Simulation summary

decomposition of adsorbed RhCl(PF₃)₂ to adsorbed RhCl(PF₃) and adsorbed PF₃ on Rh(211) with 5.6 preadsorbed Cl atoms per nm², in-plane cell area 1.78 nm² by optB88-vdW//rev-vdW-DF2 (remark: the same calculation in rev-vdW-DF2 missed its lab check on clean surfaces' barriers) → transition-state energy referenced to the vapour-phase reactant -2.92 eV
elementary step SiHCl₃* → Cl* + SiHCl₂* on an Si-terminated MnP-type RhSi(011) slab (lattice setting b < a < c) carrying 12.6 preadsorbed Si per nm², in-plane cell area 1.58 nm² by rev-vdW-DF2 (remark: the search may have missed a lower arrangement of the layer; the saddle is mainly another motion than the bond's breaking) → transition-state Si–Cl bond length for the bond being broken 2.21 Å, magnitude of the imaginary frequency at the transition state in the rigid-slab approximation 28 cm-1, net adsorbate charge at the transition state from Bader analysis -0.49 e, ZPE correction to the forward barrier -0.02 eV